DFT results

Calculations on EuI2 (P21/c) with HSE yield a high-frequency dielectric constant of 4.10, a refraction index of 2.02, a birefringence magnitude of 0.044, a sub-bandgap reflectance of 0.115 and an electronic polarisability of 14.5 Å³ per formula unit.